{"compound": "Co1 Ge1(001) slab", "space_group": "Pnma", "system": "d_slab = 9.1 Å", "method": "DFT (LDA)", "N(E) within ~0.2 eV of E_F [states/eV per atom]": 0.793}
{"compound": "Hf2 Pt1 S2 Se4", "space_group": "Cm", "method": "DFT (LDA)", "remark": "doubtful: it includes the strain energy of another functional's geometry", "formation enthalpy [eV per atom]": -1.11}
{"compound": "Co1 Pd7", "space_group": "Fm-3m", "method": "PBEsol+DMFT", "largest persistent d-electron local moment in the paramagnet [μB]": 1.942, "maximum instantaneous local moment of a d shell [μB]": 2.005}
{"compound": "Co2 Ni2 Pd1(10-11) slab", "space_group": "R-3m", "system": "d_slab = 8.8 Å", "method": "r2SCAN+rVV10", "N(E) within ~0.2 eV of E_F [states/eV per atom]": 0.992, "DOS spin polarization near E_F [%]": -69.63, "largest atomic spin magnetic moment [μB]": 2.099}
{"compound": "Li2 O3 Zr1(100) slab", "space_group": "Cmmm", "system": "d_slab = 4.2 Å", "method": "DFT-PBEsol", "ionization potential (IP) [eV]": 5.80}
{"compound": "CaYS2", "system": "(110) film, about 11 Å thick ({100} on the underlying cubic axes), with Sr for the outermost Ca", "method": "DFT (r2SCAN)", "remark": "doubtful", "electron work function [eV]": 1.60}
{"compound": "Cr1 N2 W1", "space_group": "Cm", "system": "substitutional vanadium impurity at the chromium site, 1 of 8 replaced", "method": "DFT-PBEsol", "substitution energy [eV]": -1.18}
{"compound": "Al3 Co1 Sc2", "space_group": "P6_3/mmc", "system": "Co_Sc (q = 0) center, simulation box of 36 atoms", "method": "DFT-PBEsol", "remark": "doubtful", "cell spin magnetic moment [μB]": 1.43}
{"compound": "B2 O6 Pb1 Ra1", "space_group": "R-3", "system": "F_i (q = 0) center, vs. pure elements, 30 atoms/cell", "method": "r2SCAN+rVV10", "remark": "doubtful: it includes the strain energy of another functional's geometry", "defect formation energy [eV]": -0.77}
{"compound": "Al1 Mg2 Na1 S4(100) slab", "space_group": "I-42m", "system": "d_slab = 9.0 Å", "method": "BLYP", "calculated direct gap E_g,dir [eV]": 2.096}
{"compound": "Ba1 In1 Pt1 Zn1(11-20) slab", "space_group": "R3m", "system": "d_slab = 6.7 Å", "method": "hybrid DFT (HSE06)", "remark": "doubtful: it includes the strain energy of another functional's geometry", "surface energy per unit area [J/m²]": 0.68}
{"compound": "ordered Sn0.5Ge0.5Bi2Te4", "space_group": "P2/m", "system": "two-dimensional crystal, 2L", "method": "rVV10", "CBM effective mass [m0]": 0.10}
{"compound": "Hf1 S3", "space_group": "P2_1/m", "system": "C_S center (site 2 of 3), 1 of 24 replaced", "method": "r2SCAN+rVV10", "substitution energy [eV]": 4.22}
{"compound": "CoPtZn2", "space_group": "Fm-3m", "system": "(110) surface, 10.4 Å film", "method": "DFT-PBEsol", "remark": "doubtful", "surface energy per unit area [J/m²]": 1.80}
{"compound": "Al1 Li2 Rh1", "space_group": "F-43m", "method": "DFT (r2SCAN)", "remark": "doubtful", "imaginary part of the refractive index at 589 nm": 3.832}
{"compound": "Sr2Ni2As2N", "space_group": "C2/m", "system": "(010) surface, 5.9 Å film", "method": "hybrid DFT (HSE06)", "calculated E_g [eV]": 0.00}
{"compound": "In6P2As3Sb", "space_group": "P1", "system": "neutral As-on-In antisite (site 6 of 6), 24-atom cell, from the pure elements", "method": "DFT (r2SCAN)", "defect formation energy [eV]": 1.99}
{"compound": "Hf1 O5 W1", "space_group": "Cc", "system": "Ta_W center, 1 of 4 replaced", "method": "mBEEF", "calculated largest gap near E_F [eV]": 2.154, "calculated E_LUMO − E_HOMO [eV]": 0.638}
{"compound": "ordered Mg0.5Zn0.5O", "space_group": "P-4m2", "method": "SevenNet-l3i5+D3(BJ) (machine-learned potential)", "formation enthalpy [eV per atom]": -2.06}
{"compound": "As1 Be1 P1 Sn1", "space_group": "I2_12_12_1", "method": "DFT (r2SCAN)", "a [Å]": 5.507, "unit cell dimension b [Å]": 5.510, "lattice parameter c [Å]": 11.09}
{"compound": "Al1 Ga2 N3", "space_group": "Pm", "system": "V_N (q = 0) center (site 3 of 6), vs. pure elements, 24 atoms/cell", "method": "DFT-PBEsol", "defect formation energy [eV]": 3.77}
{"compound": "Rb2 Se2 Te1(110) slab", "space_group": "Cmc2_1", "system": "d_slab = 12.7 Å", "method": "N12-SX", "ionization potential (IP) [eV]": 4.29}
{"compound": "C2 N2 Ti5 V3(010) slab", "space_group": "Cm", "system": "d_slab = 10.2 Å", "method": "DFT-PBEsol", "electron work function [eV]": 3.60}
{"compound": "Pt3 Se5 Te3 Zr1", "space_group": "P3m1", "system": "S_Se center (site 5 of 5), 1 of 15 replaced", "method": "r2SCAN+rVV10", "N(E) within ~0.4 eV of E_F [states/eV per atom]": 0.319}
{"compound": "Ca1 Pt1 Zn3", "system": "slab cut parallel to the (110) plane, approximately 10 Å in thickness, {112}-oriented with respect to the parent tetragonal axes", "method": "DFT-PBEsol", "electron work function [eV]": 4.06}
{"compound": "KAsSeO6", "space_group": "P312", "method": "SevenNet-0 (machine-learned potential)", "formation enthalpy [eV per atom]": -1.14}
{"compound": "Mo6 Ta5 Zr1(001) slab", "space_group": "Immm", "system": "d_slab = 20.4 Å", "method": "PET-OMat-S (machine-learned potential)", "surface energy per unit area [J/m²]": 2.62}
{"compound": "Ni1 O3 Sn1(0001) slab", "space_group": "R-3", "system": "d_slab = 9.2 Å", "method": "hybrid DFT (HSE06)", "calculated E_g [eV]": 2.39}
{"compound": "WMo2SnS8", "space_group": "P3m1", "system": "neutral O interstitial, 36-atom cell", "method": "r2SCAN+rVV10", "N(E) within ~0.4 eV of E_F [states/eV per atom]": 0.071}
{"compound": "SnAsSe3", "space_group": "P63mc", "method": "r2SCAN+D3(BJ)", "volume [Å^3/atom]": 24.4}
{"compound": "As2 B1 K3(110) slab", "space_group": "C2/c", "system": "d_slab = 19.0 Å", "method": "DFT-PBEsol", "electron affinity [eV]": 1.64}
{"compound": "Al1 Ca6 Mg5(001) slab", "space_group": "Immm", "system": "d_slab = 8.2 Å", "method": "MVS", "N(E) within ~0.2 eV of E_F [states/eV per atom]": 0.702}